Calculated properties

Calculations on a neutral Al-on-Rh antisite in BaRhAl6 [P4/mmm] (32-atom cell, from the pure elements) with LDA (remark: doubtful: it includes the strain energy of another functional's geometry) yield a formation energy of 1.96 eV.

With TASK, we obtain for Pb_Ti in CaTi₂O₄ (calcium titanium oxide) [Cmcm, No. 63] (1 of 12 replaced) a density of states within about 0.4 eV of the Fermi energy of 0.388 states/eV per atom.

With PBEsol, we obtain for Mg₂AgInS₄ (magnesium silver indium sulfide) [Cm, No. 8] a volume per atom of 23.1 Å^3/atom.

With LDA, we obtain for the (110) surface of Zr2N2O [C2/m] (11.7 Å film) an ionization energy of 5.22 eV.

With optB86b-vdW, we obtain for BaGaGeSb₃ [P2₁/m, No. 11] a computed electronic band gap of 0.00 eV.

With r2SCAN, we obtain for an intermetallic LaAu₂AgAl₂(11-20) slab [P-3m1, No. 164] (11.0 Å thin film) an average nearest-neighbour interatomic distance of 2.708 Å, a film thickness measured between the outermost atomic centers of 8.932 Å and a shortest interatomic contact of 2.542 Å.

With HSE06, we obtain for KInO₂ (potassium indium oxide) [P6₃/mmc, No. 194] a computed direct band gap of 3.814 eV.

With SCAN, we obtain for neutral Va_Pd in intermetallic Bi₂Pd [Fm-3m, No. 225] (24-atom simulation cell) a density of states within about 0.4 eV of the Fermi energy of 0.399 states/eV per atom.

Calculations on Sb substituting for Si in high-pressure clinoenstatite (MgSiO3) [C2/c] (1 in 12) with r2SCAN yield a unit-cell parameter a of 9.439 Å, a b lattice parameter of 8.851 Å, a c-axis lattice parameter of 5.108 Å, an average distance from the dopant site to its 4 nearest neighbors of 1.975 Å and a relative change in volume per atom of 2.827 %.

With AM05, we obtain for intermetallic Ba₂Sr₆Mg [Immm, No. 71] (remark: doubtful: it includes the strain energy of another functional's geometry) a formation energy of 0.02 eV per atom.

With PBEsol, we obtain for a thin (101)-oriented layer of BaCo₂N₂ (barium cobalt nitride) (thickness ≈ 8 Å, indices referred to the ordered cell, Fe substituted for the outermost Co) an average nearest-neighbour interatomic distance of 1.968 Å, a geometric thickness (center to center of the outermost atoms) of 6.042 Å and a minimum distance d_min from a substitution site to any atom in the rest of the slab of 1.665 Å.

With vdW-DF-C09, we obtain for Ru_Cu in orthorhombic copper germanium selenide (1 of 10 replaced) a density of states within about 0.4 eV of the Fermi energy of 0.275 states/eV per atom.

With rev-vdW-DF2, we obtain for OsO₂Br₂ [Fmmm, No. 69] (remark: doubtful: it relaxed to a cell whose proportions differ from the given one's by over 8%) a density of states within about 0.4 eV of the Fermi energy of 0.700 states/eV per atom.

With HSE06, we obtain for the (110) surface of Rh2Sn [Pnma] (6.7 Å film) an electron work function of 4.36 eV.

With LDA, we obtain for Zr_V in intermetallic Nb₂VMo [F-43m, No. 216] (1 of 8 replaced) (remark: doubtful: it includes the strain energy of another functional's geometry) an energy of substitution of 0.37 eV.

With HSE06, we obtain for intermetallic Fe₁₃CoIr₂ [P4/mmm, No. 123] a net magnetization of 2.59 μB/atom.

Calculations on the (1 0 0) surface plane of Rb₂PtAs₂ (rubidium platinum arsenide) [Cmcm, No. 63] (13.2 Å thin film) with PBEsol yield a conduction band minimum below the vacuum level of 2.03 eV.

Calculations on neutral Va_N in filled β-Mn-type Mo₃Ni₂N (24-atom simulation cell) with r2SCAN yield a mean outward NN displacement Δr around the defect of -0.072 Å and a largest displacement of a host atom of 0.087 Å.

With HSE06, we obtain for neutral Zn_Te (site 3 of 3) in MgZn₃SeTe₃ [R3m, No. 160] (32-atom simulation cell) (remark: doubtful) a net magnetic moment of the simulation cell (spin only) of 0.250 Bohr magnetons and a maximum local spin moment of 0.034 Bohr magnetons.

With r2SCAN+SOC, we obtain for Mo_Zr (site 3 of 7) in Zr₇TaC₄N₄ [Pm, No. 6] (1 of 21 replaced) a density of states within about 0.4 eV of the Fermi energy of 0.293 states/eV per atom.

With rev-vdW-DF2, we obtain for Br_Te (next to 3 Mo) in ordered W₀.₅Mo₀.₅Te₂ [P-6m2, No. 187] (1 of 16 replaced) a computed energy gap between occupied and unoccupied states of 0.000 eV.

With r2SCAN, we obtain for Sn substituting for Sb in Sc3Sb2Te [C2/m] (1 in 10) a density of states within about 0.4 eV of the Fermi energy of 0.363 states/eV per atom.

With r2SCAN+D3(BJ), we obtain for Ag_Cd in cadmium indium oxide (CdIn₂O₄) [I4₁/amd, No. 141] (1 of 4 replaced) a net magnetic moment of the simulation cell (spin only) of 1 Bohr magnetons and a maximum local spin moment of 0.361 Bohr magnetons.

With MACE-MPA-0 (machine-learned potential), we obtain for ordered ZrTe₀.₅Se₁.₅ [Cm, No. 8] an isotropic shear modulus μ (Hill approximation) of 28.04 GPa, an E_VRH of 73.30 GPa, a max. Γ phonon freq. (computed cell) of 203.9 cm-1, a formation energy referenced to the C2/m phases of ZrTe₂ and ZrSe₂ of 42.04 meV atom⁻¹, a Voigt-Reuss-Hill Poisson ratio ν_VRH of 0.307 and a polycrystalline P-wave velocity of 3.895 km/s.

With r2SCAN, we obtain for intermetallic Ba₂Sr₂Pd [P4/mmm, No. 123] a density of states within about 0.4 eV of the Fermi energy of 0.780 states/eV per atom.

With r2SCAN, we obtain for neutral Va_Cu (next to 6 Au, 4 Cu and 2 Pt) in intermetallic PtAu₂Cu₃ [C2/m, No. 12] (36-atom simulation cell) a density of states within about 0.4 eV of the Fermi energy of 0.303 states/eV per atom.

Calculations on Ba₃TaNbCrO₉ [P3m1, No. 156] with SevenNet-0 (machine-learned potential) yield a volume per atom of 14.3 Å^3/atom.

With optB88-vdW, we obtain for intermetallic Rh₂NiAl₃ [P4/mmm, No. 123] a density of states within about 0.4 eV of the Fermi energy of 0.400 states/eV per atom.

Calculations on a thin (100)-oriented layer of intermetallic RhPt₂Zn (thickness ≈ 8 Å, indexed as {110} in the underlying tetragonal cell) with HSE06 (remark: doubtful) yield an electron work function of 5.10 eV.

With optPBE-vdW, we obtain for intermetallic Rh₄ScSn₇ [Amm2, No. 38] (two solute atoms far from each other) a density of states within about 0.4 eV of the Fermi energy of 0.437 states/eV per atom.

Calculations on the (010) surface of KCO2H [Cmcm] (10.2 Å film) with r2SCAN+D3(BJ) yield a computed electronic band gap of 4.32 eV.

Calculations on an intermetallic Ir₄Rh₄Ni(1 0 0) slab [I4/mmm, No. 139] (8.0 Å thin film) with PBEsol yield a density of states within about 0.2 eV of the Fermi energy of 1.534 states/eV per atom.